Calculated properties

1. reaction WCl5(OH)(g) + e⁻ → WCl5(g) + OH⁻(g): CCSD(T)//ωB97X-D3(BJ) (remark: not checked against measurements; some of this molecule's thresholds have a large triples correction) Eth (thermochemical, 0 K) 1.10 eV
2. gas-phase ion-pair formation e⁻ + Hf(NMe2)2(OH)2 → Hf(NMe2)(OH)2⁻ + NMe2⁺ (rearranged) + e⁻: r²SCAN-D4//ωB97X-D3(BJ) (remark: not checked against measurements) Eth (thermochemical, 0 K) 9.43 eV
3. gas-phase dissociative ionization e⁻ + Zr(MeCp)Me → ZrMe⁺ + MeCp + 2 e⁻: CCSD(T)//ωB97X-D3(BJ) (remark: not checked against measurements) Eth (thermochemical, 0 K) 10.86 eV
4. gas-phase dissociative ionization e⁻ + LaCl2(NEt2) → LaCl(NEt2)⁺ (rearranged) + Cl + 2 e⁻: B2GP-PLYP-D3(BJ)//ωB97X-D3(BJ) (remark: not checked against measurements) Eth (thermochemical, 0 K) 10.33 eV
5. the gas-phase dissociative ionization e⁻ + Ti(SiMe3)(OMe)3 → Ti(SiMe3)(OMe)2⁺ (rearranged) + OCH3 + 2 e⁻: B2GP-PLYP-D3(BJ)//ωB97X-D3(BJ) (remark: not checked against measurements) Eth (thermochemical, 0 K) 10.35 eV
6. the gas-phase dissociative ionization e⁻ + Pt(vtms)(CO)2 → Pt(CO)2 + SiMe3(vinyl)⁺ + 2 e⁻, vtms: vinyltrimethylsilane: r²SCAN-D4//ωB97X-D3(BJ) (remark: not checked against measurements) Eth (thermochemical, 0 K) 10.20 eV
7. gas-phase dissociative electron attachment e⁻ + YH(NEtMe)2 → Y(NEtMe)2⁻ + H: r²SCAN-D4//ωB97X-D3(BJ) (remark: not checked against measurements) Eth (thermochemical, 0 K) 2.40 eV
8. the gas-phase dissociative electron attachment e⁻ + Co(vtms)(CO)2(NO) → Co(vtms)(CO)2⁻ + NO, vtms: vinyltrimethylsilane: PBE0-D3(BJ)//ωB97X-D3(BJ) (remark: not checked against measurements; the double hybrid and the other functionals disagree) Eth (thermochemical, 0 K) -0.14 eV